Computed values

gas-phase ligand exchange Rh(C2H4)2(acac) + GeH4 → RhH(C2H4)2 + GeH3OC(CH3)(CHC(CH3)(O)), acac: acetylacetonate | ωB97M-V//ωB97X-D3(BJ) (remark: not checked against measurements; a far lower saddle may exist) | ΔHTS (298 K, singlet, step 2 of 2, vs. separated reactants) 127.3 kJ/mol
gas-phase protolysis Sc(Me-amd)Cp2 + HCl → ScCp2Cl + HMe-amd, HMe-amd: N,N'-dimethylacetamidine, Me-amd: N,N'-dimethylacetamidinate | ωB97M-V//ωB97X-D3(BJ) (remark: this method missed its lab check on activation energies) | ΔHTS (298 K, singlet, step 2 of 2, vs. separated reactants) -17.1 kJ/mol